Q: What does DFT (LDA) give for RuTiGe2O8 (space group Imm2) (remark: doubtful: it includes the strain energy of another functional's geometry)?
A: The ΔE_mix vs. Immm TiRu3O8 and Immm TiGe3O8 is 37.49 meV per atom.